Simulation summary

When the (V_{Ga}–Cd_{Ga}) defect complex in cubic gallium phosphide (charge -2, atom: P with 2 Ga at 2.39 to 2.40 Å, 1 P at 2.45 Å and 1 Cd at 2.76 Å, 1.7 Å from the defect) is calculated with r2SCAN ΔSCF (remark: such values missed their lab check, which had only other elements; one k-point can split like atoms by about 0.3 eV), the initial-state component of the phosphorus 2p XPS chemical shift, referenced to the defect-free host is -0.07 eV.